Calculated properties

We ran rev-vdW-DF2//PBE0-D3(BJ) on the gas-phase reaction Zn(C2H5)(acac) → ZnH(acac) + C2H4 (acac: acetylacetonate) (remark: the same calculation in ωB97M-V missed its lab check) and found that its ΔH_rxn at 298 K is 92.5 kJ mol⁻¹.
When the gas-phase insertion reaction of SiCl2 with HfCl4 giving Hf(SiCl3)Cl3 is calculated with r2SCAN-D4//ωB97X-D3(BJ) (remark: the same calculation in ωB97M-V missed its lab check on transition metals' reaction enthalpies; the bond is only partly broken in the product), the heat of reaction ΔH at 298 K is -49.4 kJ mol⁻¹.